DFT results

| formula | case | functional | remark | defect-to-DW binding energy (positive means attraction) [eV] | defect energy offset between the two domains, magnitude [eV] |
|---|---|---|---|---|---|
| W(Hf) substitutional point defect at the 180° domain wall with (010) wall plane in FE orthorhombic Pca2_1 Hf0.5Zr0.5O2 | with the tetragonal pattern reversed and the polar layers in register, which is locally Pbca, cations ordered in planes that alternate along c, charge +2, defect at (0, 0, 0) of the non-polar parent's cell, one defect per 53 Å² of wall | r2SCAN on r2SCAN+rVV10 geometries | not checked against measurements; uncorrected for its images' field, which can attract the wall | -0.010 | 0.000 |